Computed values

Task: estimate the r2SCAN-L result for Mg3CaO2S2 [C2] (remark: doubtful: it includes the strain energy of another functional's geometry).
Answer: formation energy from the elements -2.2 eV/atom

Q: What does r2SCAN+D3(BJ) give for Nb5TaN6 [P-62m]?
A: The formation energy from the elements is -1.4 eV/atom.

Q: What does DFT-HSE06 give for Ni2Ta3 [I4/mmm]?
A: The formation energy from the elements is -0.2 eV/atom.

Task: estimate the DFT-r2SCAN result for MoRu2Cu [P4/mmm].
Answer: formation energy from the elements 0.1 eV/atom

Task: estimate the MS-PBEl result for RbKAsOF5 [Imm2].
Answer: formation energy from the elements -2.3 eV/atom

Q: What does RPA@r2SCAN give for FeMgO2 [P4/mmm] (remark: doubtful: the run may have ended in a false, metastable or unconverged electronic or spin state)?
A: The formation energy from the elements is -2.2 eV/atom.

Q: What does DFT (LDA) give for VZr3C2N2 [P-6m2]?
A: The formation energy from the elements is -1.3 eV/atom.

Q: What does DFT-PBEsol give for Au3La2Sb [Pmm2]?
A: The formation energy from the elements is -0.9 eV/atom.

Q: What does DFT (LDA) give for Cu2AgPS4 [I-42m] (remark: doubtful: it includes the strain energy of another functional's geometry)?
A: The formation energy from the elements is -0.4 eV/atom.

Q: What does DFT-HSE06 give for TaTiC [I4_1md]?
A: The formation energy from the elements is -0.7 eV/atom.

Q: What does rSCAN give for Hg2Be2Se3Te [R3m]?
A: The formation energy from the elements is -0.4 eV/atom.

Task: estimate the PET-OMat-S (machine-learned potential) result for LuCoSi [P4/nmm].
Answer: formation energy from the elements -0.8 eV/atom